Compound; Space group; Case; Functional; Remark; Spin population summed over all Hf atoms [electrons]; Spin population summed over all In atoms [electrons]; Spin population summed over all O atoms [electrons]; Spin population summed over all Si atoms [electrons]
monoclinic HfO2; P2_1/c; In at the Hf position next to Si at the Hf position, 0 charge state, S = 1/2, symmetry close to C1; PBEsol on HSE06 geometries; a lower, rearranged state exists; -0.01; 0.00; 1.01; 0.00